Simulation summary

Q: What does r2SCAN ΔSCF give for the O atom (of those within 4 Å) whose 1s level changes most at an O vacancy holding one H (charge -1; with two electrons trapped on metals) in amorphous In-Ga-Zn-O (In:Ga:Zn = 3:2:1) (remark: not checked against measurements; a learned potential made the glass; most sites may ionize in a larger cell; some sites include a lasting rearrangement of the glass; most sites are probably less stable than at charge +1)?
A: The 1σ scatter in ΔE$_{B}$(O 1s) over 32 sites is 0.48 eV.

Q: What does PBEsol on HSE06 geometries give for the yttrium–magnesium complex ($\mathrm{Y_{Al}}$–$\mathrm{Mg_{Al}}$) in wurtzite aluminium nitride (No. 186) (charge 0, spin 1/2, about Cs symmetry, nucleus: Al with 4 N at 1.85 to 1.88 Å, 1.87 Å from the atom with the most spin, mean of 2 alike)?
A: The quadrupole coupling constant C$_{Q}$(²⁷Al) is -4.45 MHz and the spin density integrated over the atom's Voronoi cell is -0.001 electrons.

Task: estimate the rev-vdW-DF2//r2SCAN+rVV10 result for the reaction Cl(g) → Cl(surface) on bare Co(0001) following chlorine adsorption, 19.0 × 10¹⁴ cm⁻² Cl added (in-plane supercell area: 0.63 nm2) (remark: r2SCAN+rVV10 missed its lab check; a lower structure may exist; a rebuilt layer, which a real surface needn't reach).
Answer: average ΔE of reaction over the coverage range from zero to the present coverage -2.72 eV

Task: estimate the ωB97M-V/C-PCM//B3LYP-D4 result for the aqueous-phase F⁻ attack that cleaves the Si–N bond of the SiN_x model cluster SiF$_{3}$-NHSiH$_{3}$ (microsolvated by 2 extra waters, 1 mol/L etchant, associative route) (remark: this method missed its lab check; the change with temperature is unreliable; ωB97M-V's Si-N barriers are far below those from measured etch rates).
Answer: log10 of the Eyring rate constant per bond (s⁻¹) at 80 °C and 1 M etchant 5.1

Task: estimate the binary-encounter-Bethe (BEB) theory on G0W0 levels//ωB97X-D3(BJ) result for gaseous In(allyl)2 (name: bis(allyl)indium) (remark: this method missed its lab check).
Answer: peak value of the total electron ionisation cross-section Q$_{ion}$ 21.8 Å²

Q: What does RPBE//r2SCAN+rVV10 give for the reaction AsH3(g) + H* → AsH2* + H2(g) (exchange with a surface group; the two bonds swap partners) at a surface Ge atom on H-covered Ge(001)-2×1 (2.56 nm² cell) (remark: not checked against measurements)?
A: The reactant adsorption energy (negative if bound) is 0.20 eV, the E(separated products) − E(separated reactants) is -0.30 eV, the reaction energy from separated reactants to adsorbed products, before desorption is -0.30 eV and the energy required to desorb the gaseous product is -0.01 eV.

Q: What does r²SCAN give for a gallium interstitial defect ($\mathrm{Ga_{i}}$) in orthorhombic iridium monosilicide (No. 62) (remark: not checked against measurements; it pushes an atom of Si off its site)?
A: The solution energy of Ga relative to bulk Ga is 1.94 eV.

Task: estimate the HSE06 ΔSCF on r2SCAN+rVV10 geometries result for a C atom (in C7H17HfN2O2; bonded to 2 H, N and C; one of 2 alike) of the adsorbed product of the step O-Hf(NEtMe)3* + HCOOH → O-Hf(NEtMe)2(O2CH)* + HNEtMe (earlier: Hf(NEtMe)4 binds at O-H and loses NEtMe as HNEtMe) on α-cristobalite SiO$_{2}$(101) surface with 4.9 single silanol groups per nm² (θ = 0.61 nm⁻²) (remark: its lab check passed, but had no case like this; the product may have lower forms).
Answer: C 1s core ionization energy (relative to the vacuum level of the surface with no adsorbate, calibrated using one experimental peak) 290.88 eV

Q: What does r2SCAN+rVV10//rev-vdW-DF2 give for CH$_{3}$OH(ads) on Ru(10$\bar{1}$5) precovered with cyclopentadienyl (Cp) groups at 1.8 per nm² (periodic surface cell of 1.69 square nanometres) (remark: the same calculation in rev-vdW-DF2 missed its lab check on clean surfaces; the clean surface's cell may differ in width)?
A: The adsorption energy relative to that on the clean surface (positive = destabilized) is 0.27 eV.

Task: estimate the rev-vdW-DF2 result for the reaction SiH2I2* → SiHI2* + H* on Si-terminated tetragonal MoSi2(112) precovered with 5.6 I per nm² (1.24 nm² cell) (remark: this method missed its lab check on clean surfaces' barriers; the surface itself rearranges; the barrier may be far too high, as the path may not begin at the reactant's lowest pose; the layer rearranges into a higher form than its reference, and a lower one may exist; the search may have missed a lower arrangement of the layer).
Answer: E$_{a}$ from the adsorbed reactant 1.46 eV

Q: What does RPBE on rescaled r2SCAN geometries give for a freestanding (001) thin film (t = 0.55 nm) of orthorhombic zirconium disilicide (No. 63) (3-layer slab) (remark: not checked against measurements)?
A: The formation energy per atom relative to the parent bulk crystal at 0 K is 0.567 eV/atom and the surface excess energy based on nominal area at 0 K is 1.47 J/m^2.

Q: What does HSE give for interstitial O near the interface of amorphous SiO2 on amorphous InGaZnO4 (1.8 Å into the amorphous InGaZnO4 from interface 1, bonded to 1 In + 1 Si + 1 Zn at charge +2, bonded to 1 In + 1 Si + 1 Zn at charge -2, Fermi level at the VBM of amorphous InGaZnO4, against O2 molecules) (remark: one site in one model; the defect moves or rebonds away from this site; not converged with the cell's size; not checked against measurements)?
A: The formation energy (q = +1) is -0.73 eV and the formation energy (q = 0) is 0.92 eV.